r2SCAN+rVV10 predicts that a freestanding (111)-oriented ZrO2 thin film 6 cation layers thick, cut from the ferroelectric orthorhombic Pca2_1 phase (polar axis c, with 1 × (OH⁻ added on the positive face and H⁺ added on the negative face) per 46 Å² cell) (remark: the same calculation in HSE06 missed its lab check; sensitive to the arrangement of H; the k-mesh can miss a band edge) has a bulk-referenced IP on the positive side of the polarization of 6.88 eV and a bulk-referenced ionization potential of the negatively polarized surface of 6.44 eV.

rev-vdW-DF2 predicts that adsorbed Al(N(CH3)2)2[MeC(NMe)2] on the aluminum/scandium-terminated (111) surface of Al3Sc (Me-amd: N,N'-dimethylacetamidinate) (remark: this method missed its lab check on binding energies) has a ΔG_ads (harmonic approximation, 200 °C, 10 Pa) of -0.14 eV and a ΔG_ads (harmonic approximation, 300 °C, 10 Pa) of 0.20 eV.

ωB97M-V//r2SCAN+rVV10 predicts that the H2O2/GaN(10-10) adsorption system with a bare substrate (coverage 1.01 per nm², intact) (remark: not checked against measurements; at best metastable, as a reacted form is lower in r2SCAN+rVV10) has an E_ads (negative for stable adsorption) of -1.35 eV.

ωB97M-V/SMD//B3LYP-D4 predicts that the cleavage of the Si–N bond in the oxynitride cluster model Si(OSiH3)3–NHSiH3 of silicon oxynitride by F⁻ and NH4⁺ in water (3 further explicit waters, etchant at 1 mol/L, its parts already together, associative path) (remark: this method missed its lab check; ωB97M-V's Si-N barriers are far below those from measured etch rates) has a gas-phase ΔE_el part of the activation Gibbs energy at 25 °C of -52.3 kJ mol⁻¹, a continuum solvation correction ΔΔG_solv to the free-energy barrier at 25 °C of 33.4 kJ mol⁻¹, a ZPE correction to the activation free energy at 25 °C of 6.0 kJ mol⁻¹, a thermal enthalpy contribution to the Gibbs free energy of activation at 25 °C of -4.1 kJ mol⁻¹ and a ΔG‡ − ΔH‡ at 25 °C (entropic term, −TΔS‡) of 68.1 kJ mol⁻¹.

HSE06 on r2SCAN geometries gives an In atom (bonded to 6 O at 2.05 to 2.38 Å) in amorphous multicomponent oxide with In, Ga and Zn cations in a mole ratio of 2:3:1 (defect-free, quenched sample 5) (remark: such values missed their lab check, which had only other elements; a learned potential made the glass) a C_Q(¹¹⁵In) of 170 MHz.

r2SCAN predicts that cubic intermetallic NiGa(111) (space group Pm-3m) (16.6 Å slab, relaxed in the 1×1 cell, cut between atomic planes 0.83 Å apart, with Ga outermost on one side and Ni on the other, on the side cut with Ni outermost, for the outermost Ni atom) has an atomic displacement along the outward surface normal from the bulk-truncated position of -0.31 Å, an in-plane displacement from the bulk position of 0.00 Å, a q_Bader of -0.23 e and a minimum Ni-Ga distance of 2.262 Å.

harmonic transition-state theory on rev-vdW-DF2 predicts that dissociation of adsorbed cyclo[C(CH2CH3)CH(O)CHCHCH] into cyclo[C(CHCH3)CH(O)CHCHCH]* and H* on Rh(100) (remark: this method missed its lab check on barriers) has a log10(k_f/s⁻¹) at 200 °C of 9.3, a log10(k_f/s⁻¹) at 300 °C of 10.0, a log10(k_f/s⁻¹) at 400 °C of 10.4 and a base-10 logarithm of the per-site reverse rate constant in s⁻¹ at 300 °C and unit coverages of 7.3.

HSE06 on r2SCAN geometries gives a Zn atom (bonded to 4 O; 3.84 Å from the defect) at interstitial H (charge +1; as a hydroxyl; nearest metals Ga at 2.4 Å, Zn at 2.6 Å, In at 3.0 Å, Ga at 3.1 Å and Zn at 3.3 Å) in amorphous In-Ga-Zn oxide (In:Ga:Zn = 1:3:2) (remark: such values missed their lab check; a learned potential made the glass) a zinc-67 quadrupolar coupling C_Q of 19.8 MHz.

rev-vdW-DF2//r2SCAN+rVV10 predicts that the ligand transfer F* + BCl3 → Cl* + BFCl2, which hands Cl to a top Sn atom (originally bonded to 6 F; already with 2 Cl in place of as many F) on (001)-oriented SnF4 surface (1.65 nm² cell) (remark: not checked against measurements; a state may be metastable) has a reaction energy from the separated reactants to the separated products, in the surface's lowest form found of -0.42 eV.

rev-vdW-DF2 on r2SCAN+rVV10 geometries predicts that the reaction Si-O + HCl → Si-Cl + H-O of one molecule with one Si-O bond in a-SiO2 (normal density, bond-switching model) (at one 1.63 Å bond picked for a low product, with the attacked Si bonded to 4 O, and the leaving O to 2 Si at an angle of 130° to the bond) (remark: barely checked against measurements; the glass is a bond-switching model; probably about 0.2 eV too low, to judge by coupled cluster on molecules) has a barrier height ΔE‡ relative to the infinitely separated molecule and glass of 0.84 eV and a reaction barrier measured from the molecule's most stable state beside the bond of 1.10 eV.

PBE0-D3(BJ) on r2SCAN+rVV10 geometries predicts that the reaction Zn-O + H2O → Zn-OH + H-O of one molecule with one Zn-O bond in ZnSnO3 in non-crystalline form (at one 2.01 Å bond picked for a low transition state, with the attacked Zn bonded to 4 O, and the leaving O to 2 Sn and 1 Zn at angles of 98° and 132° to the bond) (remark: a learned potential made the glass) has a computed zone-center band gap of the bare supercell before adding the molecule of 3.13 eV, a computed Γ–Γ gap of the periodic cell at the reactant-complex geometry of 3.00 eV, a computed Γ-point band gap of the cell at the transition state of 3.01 eV and a computed product-state energy gap of the cell at the Gamma point of 3.01 eV.

r2SCAN+rVV10//rev-vdW-DF2 predicts that the surface reaction HCOOH(ads) + Br(ads) → HCOO(ads) + HBr(ads) on Mo(321) bearing 6.3 preadsorbed Br per nm² (1.11 nm² cell) (remark: the same calculation in rev-vdW-DF2 missed its lab check on clean surfaces' barriers; the layer rearranges into a higher form than its reference, and a lower one may exist; it binds differently on the clean surface) has a coverage-induced shift of the transition-state energy from its clean-surface value, both relative to the gas phase of 1.49 eV.

HSE06 predicts that the Ca_Al–Ca_Al pair in α-Al2O3 (space group R-3c) (charge -1, spin 1/2, about C1 symmetry, nucleus: Al with 6 O at 1.82 to 1.97 Å, 1.92 Å from the atom with the most spin) (remark: the isotropic part lacks core polarization) has a ²⁷Al isotropic hyperfine coupling constant of -18.2 MHz and a ²⁷Al anisotropic hyperfine constant b (A∥ = a + 2b) of 0.57 MHz.

HSE06 predicts that Bi on Ge's site next to C on Ge's site in diamond-cubic Ge (space group Fd-3m) (net spin 0 μB at charge +1 and 1 μB at charge 0) has a charge-state transition level (+1/0) referenced to the VBM of 0.46 eV and a charge-state transition level (+1/0) under the CBM of 0.33 eV.

RPBE//r2SCAN+rVV10 predicts that the etch step CHF3(g) → CHF2 (on 1 La and 1 O) + F (on 3 La), with the surface's La-O formed (CHF3 breaking its C-F bond) on bare hexagonal La2O3(0001) (1.20 nm² cell) (remark: not checked against measurements; a lower path may exist) has an activation energy E_a with respect to the adsorbed reactant state of 2.34 eV, a ΔE‡ measured from the separated reactants of 2.44 eV, a reverse activation energy of 3.52 eV and an effective barrier (largest energy rise from an earlier to a later state along the pathway) of 2.44 eV.

r2SCAN on r2SCAN+rVV10 geometries gives a surface Ga atom (bonded to 4 O, and to Cl of the adsorbate; 0.3 Å below the adsorbate-free surface's top heavy atom) beside reacted ZrCl4 (split into Cl3Zr (on Ga and O) and Cl (on Ga)) on clean β-Ga2O3(010) surface (coverage 0.73 per nm²) (remark: the surface is metastable, as it has a lower form; other products may be lower) a ground-state Bader charge of Ga of 1.89 e and a net Bader charge of the core-ionized gallium atom, core-hole charge included of 2.25 e.

r2SCAN predicts that an O atom (bonded to 3 In and 1 Ga; 2.80 Å from the defect) at an O vacancy with two H 2.1 and 4.1 Å away (charge +2; as one H on metal and a hydroxyl; the missing O was bonded to 1 In and 2 Ga; the metals nearest to the vacant site are Ga at 2.4 Å, In at 2.5 Å, Ga at 2.6 Å, In at 3.2 Å and In at 3.3 Å) in amorphous multicomponent oxide with In, Ga and Zn cations in a mole ratio of 3:2:1 (remark: such values missed their lab check; a learned potential made the glass; the sign means little, as η is near 1) has an electric quadrupole coupling constant C_Q of the O-17 nucleus of 1.38 MHz and an electric-field-gradient (EFG) asymmetry η of 1.

r2SCAN+rVV10 gives a short-circuited Au(001)/PbZr0.5Ti0.5O3(001)/Au(001) capacitor with a tetragonal P4mm film (16 cation planes thick, ending in (Zr,Ti)O2 below and PbO above, ordered alloy, fcc Au strained to fit the film, abrupt single-domain model, polarized toward the top interface, planes counted from the interface that the polarization points away from) (remark: not checked against measurements) a cation ⟨q_Bader⟩ in cation layer 7 of 2.47 e, a cation ⟨q_Bader⟩ in cation layer 8 of 1.40 e, a cation ⟨q_Bader⟩ in cation layer 9 of 2.47 e, a cation ⟨q_Bader⟩ in cation layer 10 of 1.40 e, a cation ⟨q_Bader⟩ in cation layer 11 of 2.47 e and a cation ⟨q_Bader⟩ in cation layer 12 of 1.40 e.

r2SCAN predicts that W substituting on the Al site at the (211) twin interface in the θ phase CuAl2 (substituting for Al 1.5 Å from the boundary plane, one solute atom per 0.74 nm²) (remark: not checked against measurements) has a segregation energy relative to a substitutional site in bulk CuAl2 (negative = favorable segregation) of -0.33 eV.

r2SCAN+rVV10 predicts that the reaction Si-C + H2S → Si-SH + H-C of one molecule with one Si-C bond in a-SiC:H with 42 at.% H (modeled as Si40C44H60) (at one 1.88 Å bond picked as typical, with the attacked Si bonded to 4 C, and the leaving C to 2 H and 2 Si at angles of 107°, 108° and 111° to the bond, at the transition state) (remark: the glass is a bond-switching model) has a QTAIM charge of the attacked Si center of 2.54 e, a net Bader charge on the departing C of -0.73 e, a partial charge (Bader) on the molecule's S of -0.45 e and a QTAIM charge of the transferred H atom of -0.16 e.

HISS predicts that the H_i–B_C pair in 4H-SiC (on the quasi-cubic site of C, net spin 1 μB at charge -1 and 0 μB at charge -2) (remark: one charge is never the lowest (negative U); the pair isn't bound at some charges; one vibration describes it poorly; from an extrapolated curve; such barriers missed their lab check, and real ones can be far lower) has an activation barrier for capture of an electron at charge -1, Marcus model of 0.03 eV.

r2SCAN+rVV10 gives an MFM capacitor of tetragonal (P4mm) PbZr0.5Ti0.5O3 (001) with its Ir-terminated IrAl(001) top and bottom electrodes shorted (17 cation planes thick, ending in PbO, ordered alloy, CsCl-type IrAl strained to fit the film, abrupt single-domain model) (remark: not checked against measurements; the electrode is strained by up to 5.7%) an out-of-plane polarization at the film center normalized to the bulk value of 102 %.

r2SCAN gives vacancy-mediated Mn diffusion in cubic intermetallic AuAl2 (space group Fm-3m) (on Al's site, paired with a vacancy of Al) (remark: this method missed its lab check) a diffusion activation energy at constant vacancy concentration of 1.05 eV.

r2SCAN predicts that a V_N–O pair near the Si3N4/GaN heterointerface on the polar faces (3.9 Å into the GaN from interface 1, the Ga face, (0001), of GaN against Si3N4) (remark: one site in one model; not checked against measurements) has a binding energy of O relative to a free O atom (positive if bound), charge state +1 before and after binding of 8.15 eV, an O binding energy E_b (free-atom reference, E_F at the GaN VBM, positive = bound) of 8.15 eV, a binding energy with respect to free atomic oxygen for a mid-gap Fermi level in GaN (positive means favourable) of 8.15 eV and a binding energy relative to an isolated O atom with the Fermi level at the conduction band minimum of GaN (positive = bound) of 7.95 eV.

r2SCAN gives La on Hf's site next to P on Si's site in HfSiO4 (space group I41/amd) (charge -2, atom: Si with 4 O at 1.67 to 1.71 Å and 1 P at 2.30 Å, 2.3 Å from the defect) a ground-state Bader charge of Si of 3.13 e and a Δq_Bader(Si) relative to the pristine bulk of -0.06 e.

r2SCAN+rVV10 on r2SCAN geometries gives an extra Rh atom in low-density amorphous SiO2 (charge +1, Fermi level at mid-gap, mean over cells' lowest sites) (remark: not checked against measurements; the glass is a bond-switching model) a formation energy in the Rh-rich limit (bulk Rh reference) of 3.71 eV and an E_sol (ref. free Rh atom) of -2.07 eV.

r2SCAN on HSE06 geometries predicts that the H_i–Sc_Hf pair in monoclinic HfO2 (charge +1, spin 1/2, about C1 symmetry, nucleus: O with 3 Hf at 2.05 to 2.13 Å, 2.72 Å from the atom with the most spin) has a nuclear quadrupole coupling constant of ¹⁷O of 0.87 MHz and a spin-up minus spin-down electron count in the atom's Voronoi cell of 0.061 electrons.

RPBE on rescaled r2SCAN geometries predicts that an unsupported (110) film with a thickness of 0.88 nm, made of tetragonal intermetallic Os2Al3 (space group I4/mmm) (4 atomic layers, 300 K, current along [1-1-1]) (remark: not checked against measurements) has a ballistic conductance per unit width at E − E_F = -0.2 eV of 6.13 G₀/nm, a ballistic conductance per unit width at E − E_F = -0.1 eV of 6.36 G₀/nm, a ballistic conductance per unit width at E − E_F = +0.1 eV of 5.06 G₀/nm and a ballistic conductance per unit width at E − E_F = +0.2 eV of 4.17 G₀/nm.

optB88-vdW on rev-vdW-DF2 geometries gives an ordered monolayer of the carboxylic acid C12H24O3 (R-COOH → RCOO* + ½ H2, R = 11-hydroxyundecyl) on bare Ta(110) (4.35 molecules per nm², 1 per cell) (remark: this kind of calculation missed its lab check; such changes were mostly too negative; noisy by about 0.05 eV; a carboxylate has bent over, and binds through its carbon too) a work function change upon coating of -1.12 eV.

PW6B95-D3(BJ)//ωB97X-D3(BJ) predicts that the gas-phase reaction between RhF6 and SiCl3 yielding RhF5 and SiCl3F by abstraction (remark: the same calculation in ωB97M-V missed its lab check on transition metals' reaction enthalpies) has a Δ_rH(298 K) of -460.2 kJ mol⁻¹.

r2SCAN+rVV10 predicts that the reaction La(dmae)2* + Cl* + Hdmae(g) → La(dmae)3* + HCl(g) (dmae = 2-dimethylaminoethoxide) at a top La atom (originally bonded to 8 Cl) on LaCl3(10-10) (1.96 nm² cell) (remark: not checked against measurements) has a reaction energy of ligand uptake of 0.47 eV.

HSE06-D3(BJ)//r2SCAN+rVV10 gives a neutral Sb atom on N's site in H-covered AlN(0001)-2×2 with N adatoms (1.00 nm² cell) (remark: includes a rearrangement of the surface; its k-points omit Γ, so the gap may be too wide) a computed gap of the thin slab with its surface states (with Sb in the fourth atomic layer) of 3.25 eV, a highest occupied level of the slab (with Sb in the fourth atomic layer, relative to vacuum) of -5.09 eV, a lowest unoccupied level of the slab (with Sb in the fourth atomic layer, relative to vacuum) of -1.84 eV, a computed gap of the thin slab with its surface states, with Sb in the sixth atomic layer of 3.56 eV, a highest occupied level of the slab (with Sb in the sixth atomic layer, relative to vacuum) of -5.35 eV and a lowest unoccupied level of the slab (with Sb in the sixth atomic layer, relative to vacuum) of -1.79 eV.